Calculated properties

LiNbO3-type ZnGeO3 (R3c) (-2% biaxial strain in the (0001) plane) was studied in PBEsol, where its volume equals 9.3 Å³ per atom.
trigonal Sc$_{2}$Ge$_{2}$Te$_{5}$ (P-3m1) was studied in rev-vdW-DF2, where its volume equals 28.5 Å³ per atom.
Within PBEsol, monoclinic SbVSe$_{2}$Te$_{2}$ (P2/m) ((100) plane strained biaxially by -1%) is found to have a volume of 25.5 Å³ per atom.
Within PBE, tetragonal Li$_{6}$SiWTe$_{8}$ (P-42m) is found to have a volume of 36.5 Å³ per atom.